Crystal  Space group  Case  Functional  Remark  Result
vanadium  Im-3m  C bound to a monovacancy, C with 6 neighboring V, incl. vacancy formation, μ_C from diamond  RPBE on rescaled r²SCAN geometries  not checked against measurements; run without spin, though r2SCAN would give the crystal moments  solution energy without ZPE correction 1.02 eV
reaction MoI4* + SiCl3* → MoI3* + SiCl3I* on Si-terminated hexagonal MoSi2(10-11)  -  -  optB88-vdW//rev-vdW-DF2  this method puts whole depositions too far uphill; the surface itself rearranges  reaction energy relative to isolated adsorbed species, without coadsorbate interactions 0.40 eV
amorphous SiCN:H dielectric whose H atomic fraction is 39% (represented by Si36N22C28H54)  -  reaction Si-N + H2S → Si-SH + H-N of one molecule with one Si-N bond, single site chosen for a low-energy product: bond length 1.79 Å, Si under attack bound to 4 N, departing N bound to 3 Si with angles of 112° and 127° to that bond  transition-state theory on r²SCAN+rVV10  not checked against measurements; the glass is a bond-switching model; no tunnelling or back reaction  base-10 logarithm of the ZPE-inclusive rate prefactor in s⁻¹ at 900 °C 11.1
SiH2Cl2 on Co/Si-terminated CoSi(100)  -  -  rev-vdW-DF2  some starts fell apart, so it may be short-lived  change in zero-point energy upon adsorption -0.01 eV; total net Bader charge summed over the adsorbate atoms -0.24 e; ΔWF on adsorption, 1.17 nm² per adsorbate 0.33 eV; highest unscaled harmonic adsorbate frequency ω_max 2144 1/cm
isolated system of one neutral helium atom and one neutral iodine atom  -  lowest electronic state found, relative to the separated-atom limit  scalar-relativistic LDA  not checked against measurements  interaction energy at a separation of 0.8 Å 61.39 eV; interaction energy at a separation of 0.9 Å 39.15 eV; interaction energy at a separation of 1 Å 25.59 eV; interaction energy at a separation of 1.1 Å 17.20 eV; interaction energy at a separation of 1.2 Å 11.80 eV; interaction energy at a separation of 1.3 Å 8.192 eV
a free-standing (001) film of 8 cation layers cut from non-polar orthorhombic (Pbcn) ZrO2  -  indexed on a 5.0 × 5.6 × 5.2 Å cell, bare  r²SCAN+rVV10  not checked against measurements; the Pbcn crystal isn't quite a minimum; the film left that phase as it relaxed, and what it became depends on the search  surface excess stress per side of the slab, parallel to the 5.03 Å cell axis (negative if compressive) -3.51 N/m; half the slab's total excess 2D stress perpendicular to the 5.03 Å lattice vector (tensile positive) 12.86 N/m; magnitude of the shear component of the excess stress per face along the 5.03 Å axis 0.00 N/m
the aqueous equilibrium [NbF6]⁻ + F⁻ ⇌ [NbF7]²⁻  -  -  ωB97M-V/C-PCM//B3LYP-D4 with no outer waters  the same calculation in ωB97M-V/SMD missed its lab check  log stability constant (log₁₀ K) at 25 °C 6.7
m-phase ZrO2 (P21/c) with a silicon content of 3.12% of all cations  -  fully relaxed, single Zr31SiO64 SQS  r²SCAN+rVV10  not checked against measurements  ε_∞ (mean) 4.82
polar Pca2₁ phase of ZrO2 with 12.5 cat.% Al and 12.5 cat.% Nb  -  fully relaxed, single Zr24Al4Nb4O64 SQS  r2SCAN  -  average clamped static dielectric constant 30.9; low-frequency dielectric constant along [100], the long axis, at constant strain 20.5; clamped static relative permittivity along b 34.6; static relative permittivity ε_r along the polar c-axis at constant strain 37.5
the gas-phase reaction Hf(CH3)2Cp2 + Si(NH2)4 → Hf(CH3)(NH2)Cp2 + Si(CH3)(NH2)3  -  second reactant: a molecular model of an amino group; surface modeled: silicon nitride  transition-state theory with Eckart tunneling on ωB97M-V//ωB97X-D3(BJ)  not checked against measurements; another of the model's groups binds in the highest saddle, which may lie too low  log₁₀ of the second-order rate constant (cm³ molecule⁻¹ s⁻¹) in the infinite-pressure limit at 100 °C -29.5; log₁₀ of the second-order rate constant (cm³ molecule⁻¹ s⁻¹) in the infinite-pressure limit at 200 °C -26.9; log₁₀ of the second-order rate constant (cm³ molecule⁻¹ s⁻¹) in the infinite-pressure limit at 300 °C -25.1; log₁₀ of the second-order rate constant (cm³ molecule⁻¹ s⁻¹) in the infinite-pressure limit at 400 °C -23.9
vapor-phase exchange reaction of InF3 with SiH3N(CH3)2 yielding In(N(CH3)2)F2 and SiH3F  -  -  r²SCAN-D4//ωB97X-D3(BJ)  not checked against measurements  298 K reaction enthalpy -48.6 kJ mol⁻¹
TiCp2Cl2 adsorbed on hydroxylated α-Al2O3(0001), with 15.3 bridging OH per nm²  -  molecular adsorption, coverage 0.73 nm⁻²  r²SCAN+rVV10  -  adsorption-induced deformation energy of the surface 0.07 eV; adsorbate distortion energy 0.04 eV; interaction energy between the deformed adsorbate and the deformed surface -1.12 eV; nonlocal correlation contribution to the adsorption energy (dispersion) -0.52 eV
gas-phase reaction SnH3(OtBu) → SnH3(OH) + Me2C=CH2  -  -  ωB97M-V//PBE0-D3(BJ)  not checked against measurements  ΔH_298K for the reaction 59.8 kJ mol⁻¹; free energy change ΔG for the reaction at 298 K, 1 bar 7 kJ mol⁻¹; free energy change ΔG for the reaction at 500 K, 1 bar -30 kJ mol⁻¹; free energy change ΔG for the reaction at 700 K, 1 bar -66 kJ mol⁻¹
NiSi  Pnma  free-standing 0.42 nm diameter [100] nanowire, 6 atoms per repeat, as Ni3Si3  r2SCAN  -  bond deficit of the ideal cut normalised to the bulk bond count (r_cut = 2.72 Å) 52 %; fraction of atoms with CN < CN_bulk in the ideal bulk-truncated structure 100 %
isolated system of one neutral zinc atom and one neutral mercury atom  -  lowest electronic state found, relative to the separated-atom limit  scalar-relativistic MP2  not checked against measurements  interaction energy at a separation of 0.8 Å 505.8 eV; interaction energy at a separation of 0.9 Å 313.3 eV; interaction energy at a separation of 1 Å 199.5 eV; interaction energy at a separation of 1.1 Å 128.3 eV; interaction energy at a separation of 1.2 Å 82.27 eV; interaction energy at a separation of 1.3 Å 53.16 eV
reaction Ru(CH3C(CH)CHC(CH2)CH3)(EtCp)* → Ru(EtCp)* + CH3C(CH)CHC(CH2)CH3* on Ru(0001)  -  -  harmonic transition-state theory on r²SCAN+rVV10//rev-vdW-DF2  the same calculation in rev-vdW-DF2 missed its lab check on barriers; the barrier may be far too high, as the path may not begin at the reactant's lowest pose  log10(k_f/s⁻¹) at 200 °C 9.7; log10(k_f/s⁻¹) at 300 °C 10.2; log10(k_f/s⁻¹) at 400 °C 10.6; log10 of the reverse rate constant in s⁻¹ at 300 °C, per site at unit coverages 6.3
La-doped polar orthorhombic Hf0.5Zr0.5O2 (Pca2₁) with La on 6.25% of cation sites and charge-compensating vacancies on 1.56% of O sites  -  ε = -3% (biaxial), (111) film, Hf15Zr15La2O63 SQS supercell, uniform P reversal, oxygen moving across the cation planes via a Pbcm structure  r²SCAN+rVV10  this method missed its lab check; real films switch at far lower fields  intrinsic E_c from the steepest slope of the path (forward) 13.8 MV/cm; intrinsic coercive field from the maximum slope of the switching path, backward 13.5 MV/cm
the gas-phase oxidative addition CoCp(CO) + H2 → CoH2Cp(CO)  -  -  ωB97X-D3(BJ)  -  product H-H distance (bond broken in the reaction) 1.75 Å; bond order (Mayer) of the cleaved hydrogen–hydrogen bond in the reaction product 0.04; length of the newly formed Co–H bond in the product 1.44 Å; Mayer bond order of the new Co-H bond in the product 0.79; Hirshfeld partial charge on Co in the reaction product 0.00 e
clean W(110) surface  -  F atom (bonded to Hf) of intact adsorbed HfF4, adsorption density 0.88 nm⁻²  r²SCAN on r²SCAN+rVV10 geometries  -  net Bader charge of the fluorine atom in the ground state -0.69 e; F Bader charge (core-hole state, incl. hole charge) 0.02 e; number of electrons gained by the adsorbate on core-hole formation from Bader analysis, which overestimates the charge transfer 0.73
cubic gallium(III) arsenide  -  V_As-H_i complex, charge +1, spin 1/2, about Cs symmetry, nucleus: As with 4 Ga at 2.44 to 2.46 Å, 2.46 Å from the atom with the most spin  DD-PBE0 on HSE06 geometries  this charge is never the stable one  ⁷⁵As nuclear quadrupole coupling constant 20.7 MHz; spin density integrated over the atom's Voronoi cell 0.069 electrons
amorphous SiO2 with 4.1 OH/nm²  -  HfCl4 adsorbed on a full inhibitor layer of trimethoxy(propyl)silane (bound by Si(nPr)(OMe)3 + H* → SiC5H13O2* + CH4O; 2.8 per nm²), 1.45 nm² supercell, gas pressure 10 Pa  transition-state theory on HSE06-D3(BJ)//r²SCAN+rVV10  not checked against measurements; one patch of a glass that a learned potential made; the slab has a lower form; with estimated vibrations  log10 θ_mol,eq (fractional, non-reactive) at 250 °C -5.8
the aqueous cleavage of the Si-Si bond of Si(BH3⁻)(SiH3)(OH)-SiH3 (a cluster model of silicon with boron) by water  -  3 further explicit waters, in pure water, an alternative to the lowest path found, direct path with no adduct  ωB97M-V/SMD//B3LYP-D4  this method missed its lab check  ΔG‡ at 25 °C (maximum rise in G from the reactants or any prior minimum) 120.4 kJ mol⁻¹
wurtzite aluminum nitride  P6_3mc  point defect C_N, charge 0, spin 1/2, about Cs symmetry, nucleus: C with 4 Al at 1.93 to 2.03 Å, part of the defect and with the most spin  PBEsol on HSE06 geometries  -  isotropic ¹³C hyperfine coupling constant 24.6 MHz; anisotropic ¹³C HFC A_aniso (A∥ = A_iso + 2A_aniso) 47.3 MHz; spin density integrated over the atom's Voronoi cell 0.533 electrons
beta-gallium(III) oxide  C2/m  point defect Ga_i, charge +2, spin 1/2, about Cs symmetry, nucleus: O with 3 Ga at 1.80 to 1.92 Å, 5.07 Å from the atom with the most spin, mean of 2 alike  HSE06  this charge is never the stable one  ¹⁷O Fermi contact term -3.92 MHz; oxygen-17 anisotropic hyperfine constant b, defined by A∥ = a + 2b -0.42 MHz; ¹⁷O NQCC 6.74 MHz; asymmetry of the EFG tensor 0.04; spin density integrated over the atom's Voronoi cell 0.002 electrons; p-projected spin magnetization within the atom's PAW sphere 0.002 electrons